Relaxed structures from a DFT study of Ti substituting for Co at the Σ3 (112)[1-10] symmetric tilt grain boundary in fluorite CoSi2

They can include metastable forms and reference structures, such as a clean host or a free molecule. Learned potentials proposed many of the starting structures, and made any amorphous part.

A bicrystal and its third vector (Co65Si132Ti), relaxed in r2SCAN:
198
Lattice="11.276 0 -0.0149 0 9.2068 -0.0051 -0.0319 -0.0132 24.15" pbc="T T T"
Si 2.784 0.899 0.009
Si 6.538 0.873 -0.003
Si 10.308 0.875 0
Si 0.938 2.679 0.965
Si 4.694 2.678 0.965
Si 8.451 2.672 0.968
Co 8.453 4.948 1.145
Co 0.934 4.957 1.143
Co 4.694 4.952 1.149
Si 0.946 7.266 1.17
Si 4.685 7.262 1.17
Si 8.453 7.262 1.171
Co 2.816 1.873 2.006
Co 6.569 1.856 1.999
Co 10.337 1.86 1.999
Si 2.816 8.742 2.096
Si 6.572 8.726 2.09
Si 10.334 8.728 2.091
Si 2.813 4.195 2.208
Si 6.573 4.182 2.206
Si 10.334 4.186 2.205
Si 0.94 1.145 3.197
Si 4.69 1.142 3.197
Si 8.454 1.141 3.18
Co 0.937 8.066 3.245
Co 4.693 8.062 3.244
Co 8.453 8.062 3.244
Si 0.937 5.73 3.267
Si 4.694 5.727 3.27
Si 8.454 5.726 3.267
Si 2.814 2.638 4.258
Si 6.567 2.631 4.252
Si 10.339 2.633 4.252
Co 6.573 4.948 4.342
Co 2.814 4.956 4.347
Co 10.337 4.951 4.342
Si 2.814 7.265 4.344
Si 6.573 7.261 4.343
Si 10.334 7.263 4.345
Co 8.454 1.887 5.335
Co 0.944 1.889 5.359
Co 4.684 1.889 5.357
Si 0.939 4.188 5.427
Si 4.691 4.187 5.421
Si 8.456 4.189 5.402
Si 0.937 8.792 5.419
Si 4.692 8.791 5.418
Si 8.455 8.788 5.415
Si 6.571 1.119 6.426
Si 10.336 1.121 6.433
Si 2.814 1.126 6.48
Si 2.812 5.722 6.513
Si 6.564 5.722 6.504
Si 10.351 5.724 6.505
Co 2.813 8.026 6.515
Co 6.575 8.022 6.517
Co 10.334 8.024 6.521
Si 0.95 2.64 7.548
Si 4.679 2.639 7.546
Si 8.458 2.667 7.503
Co 0.942 4.948 7.613
Co 4.688 4.949 7.603
Co 8.462 4.978 7.57
Si 0.939 7.25 7.599
Si 4.692 7.254 7.588
Si 8.453 7.275 7.616
Co 6.573 1.878 8.587
Co 10.336 1.879 8.599
Si 6.593 4.173 8.626
Co 2.813 1.871 8.686
Si 2.814 4.182 8.687
Si 10.323 4.175 8.654
Si 2.811 8.774 8.667
Si 6.561 8.78 8.658
Si 10.344 8.779 8.661
Si 8.454 1.121 9.576
Si 0.908 1.086 9.728
Si 4.718 1.092 9.719
Si 4.715 5.669 9.734
Si 8.469 5.712 9.71
Si 0.911 5.647 9.763
Co 0.924 7.991 9.827
Co 4.702 7.996 9.82
Co 8.453 8.092 9.877
Si 6.621 2.501 10.75
Si 2.814 7.167 10.704
Si 6.571 7.161 10.721
Si 10.335 7.163 10.735
Si 10.294 2.51 10.767
Si 2.789 2.555 10.792
Co 6.674 4.862 10.828
Co 10.259 4.865 10.876
Co 2.81 4.917 10.972
Si 4.793 4.054 11.64
Si 0.865 4.039 11.793
Co 8.443 1.338 11.879
Co 0.842 1.734 11.98
Co 4.774 1.765 11.968
Si 8.433 3.773 11.982
Si 1.103 8.471 12.038
Si 4.501 8.512 12.023
Si 8.462 8.22 12.114
Si 2.798 0.99 12.811
Si 6.558 6.445 13.04
Si 2.802 6.274 13.073
Si 10.318 6.441 13.054
Si 6.672 1.85 13.238
Si 10.198 1.861 13.249
Ti 2.954 3.529 13.236
Co 6.439 4.13 13.206
Co 10.362 4.154 13.245
Co 0.935 7.304 14.042
Co 4.671 7.374 14.027
Co 8.427 7.234 14.097
Si 0.801 0.403 14.23
Si 4.753 0.445 14.232
Si 8.424 0.357 14.197
Si 8.403 4.938 14.263
Si 0.952 4.98 14.32
Si 4.704 5.137 14.263
Co 2.761 1.211 15.116
Si 2.785 8.071 15.241
Co 6.578 1.092 15.339
Co 10.26 1.085 15.344
Si 6.552 8.002 15.265
Si 10.299 7.985 15.262
Si 6.533 3.419 15.356
Si 10.264 3.431 15.382
Si 2.647 3.423 15.636
Co 4.608 4.222 16.345
Si 8.4 6.512 16.349
Si 0.88 6.555 16.327
Si 4.645 6.567 16.315
Si 0.843 1.899 16.436
Si 4.668 1.898 16.403
Co 8.376 4.205 16.419
Si 8.41 1.904 16.461
Co 0.815 4.252 16.506
Si 2.757 0.415 17.402
Co 2.766 7.322 17.397
Co 6.514 7.272 17.428
Co 10.277 7.283 17.436
Si 6.529 0.371 17.509
Si 10.267 0.372 17.521
Si 2.75 5.029 17.526
Si 6.498 4.974 17.482
Si 10.214 4.989 17.528
Si 8.391 8.044 18.528
Si 0.886 8.055 18.517
Si 4.637 8.062 18.516
Co 0.893 1.145 18.582
Co 8.395 1.144 18.62
Co 4.625 1.156 18.561
Si 0.863 3.448 18.636
Si 8.386 3.446 18.596
Si 4.626 3.462 18.559
Si 2.756 6.532 19.592
Si 6.511 6.514 19.607
Si 10.266 6.513 19.617
Si 2.76 1.917 19.685
Si 6.502 1.915 19.68
Si 10.279 1.911 19.692
Co 2.761 4.216 19.678
Co 6.494 4.208 19.663
Co 10.259 4.205 19.701
Si 0.879 0.394 20.729
Si 4.629 0.401 20.716
Si 8.389 0.388 20.749
Si 0.875 5 20.747
Si 4.631 5.005 20.746
Si 8.374 4.994 20.744
Co 0.875 7.288 20.685
Co 4.633 7.295 20.682
Co 8.389 7.286 20.699
Si 2.754 8.065 21.698
Si 6.509 8.067 21.718
Si 10.272 8.062 21.718
Si 2.755 3.543 21.839
Si 6.504 3.543 21.836
Co 2.755 1.132 21.929
Co 6.504 1.142 21.917
Co 10.275 1.136 21.924
Si 10.267 3.541 21.858
Si 0.877 2.024 22.774
Si 4.63 2.028 22.773
Si 8.388 2.018 22.774
Si 0.876 6.683 22.865
Si 4.631 6.686 22.86
Si 8.387 6.679 22.872
Co 0.879 4.31 22.963
Co 4.628 4.315 22.963
Co 8.382 4.305 22.96
Si 2.755 5.318 24.009
Si 6.508 5.293 24.001
Si 10.266 5.288 23.995
Co 2.753 7.71 23.992
Co 6.503 7.675 24.008
Co 10.276 7.674 24.007

A bicrystal and its third vector (Co21Si44Ti), relaxed in r2SCAN:
66
Lattice="3.7587 0 -0.0007 0 9.2068 -0.0093 -0.0044 -0.0245 24.207" pbc="T T T"
Si 0.943 2.687 0.957
Co 0.942 4.963 1.151
Si 0.943 7.273 1.174
Co 2.822 1.877 1.995
Si 2.822 8.75 2.096
Si 2.822 4.201 2.211
Si 0.943 1.155 3.181
Co 0.943 8.075 3.245
Si 0.942 5.735 3.273
Si 2.822 2.644 4.253
Co 2.822 4.962 4.349
Si 2.822 7.271 4.344
Co 0.942 1.891 5.34
Si 0.943 4.193 5.424
Si 0.943 8.799 5.421
Si 2.822 1.132 6.442
Si 2.822 5.726 6.512
Co 2.822 8.031 6.52
Si 0.943 2.649 7.522
Co 0.943 4.958 7.606
Si 0.942 7.263 7.599
Co 2.822 1.89 8.614
Si 2.822 4.199 8.671
Si 2.822 8.787 8.671
Si 0.943 1.095 9.682
Si 0.943 5.708 9.732
Co 0.942 8.007 9.831
Si 2.822 2.563 10.726
Si 2.822 7.215 10.758
Co 2.822 4.958 10.957
Si 0.943 4.076 11.705
Co 0.942 1.785 11.881
Si 0.946 8.539 12.06
Si 2.821 0.942 12.82
Si 2.821 6.177 13.106
Ti 2.822 3.427 13.222
Co 0.94 7.229 14.105
Si 0.944 4.972 14.345
Si 0.936 0.254 14.409
Co 2.815 1.141 15.194
Si 2.817 7.951 15.311
Si 2.808 3.414 15.654
Si 0.935 6.521 16.411
Si 0.934 1.884 16.474
Co 0.929 4.222 16.541
Si 2.814 0.378 17.487
Co 2.814 7.294 17.483
Si 2.81 5.008 17.606
Co 0.934 1.132 18.609
Si 0.935 8.041 18.59
Si 0.933 3.437 18.695
Si 2.813 1.896 19.729
Si 2.813 6.517 19.677
Co 2.812 4.199 19.753
Si 0.934 0.389 20.77
Si 0.933 4.994 20.818
Co 0.934 7.284 20.762
Si 2.813 8.06 21.772
Si 2.813 3.536 21.913
Co 2.813 1.13 21.968
Si 0.934 2.012 22.824
Si 0.934 6.672 22.936
Co 0.934 4.299 23.029
Si 2.813 5.288 24.066
Co 2.813 7.679 24.064
Si 2.813 0.86 24.203
